Crystal & Case & Method & Remark & Result \\
\hline
H interstitial in amorphous Sn-Zn-O (Sn:Zn = 2:1) & 12 potential electron traps sampled, Fermi level at the conduction band bottom & HISS & a learned potential made the glass; not checked against measurements & proportion of sites with a stable charge of +1 83 %; proportion of sites with a stable charge of -1 17 % \\
substitutional hydrogen on an oxygen site, H_O, in amorphous indium tin zinc oxide (In:Sn:Zn = 4:1:1) & 11 potential electron traps sampled, Fermi level at the conduction band bottom & DD-PBE0 & a learned potential made the glass; not checked against measurements & proportion of sites with a stable charge of +1 100 % \\
H at an O vacancy site in amorphous In Sb oxide with In and Sb in the atomic ratio 5:1 & 6 potential electron traps sampled, Fermi level at the conduction band bottom & DD-PBE0 & a learned potential made the glass; not checked against measurements & proportion of sites with a stable charge of +1 100 % \\
H interstitial in amorphous In-Sn-O (In:Sn = 1:1) & 12 potential electron traps sampled, Fermi level at the conduction band bottom & r2SCAN & a learned potential made the glass; not checked against measurements & proportion of sites with a stable charge of +1 100 % \\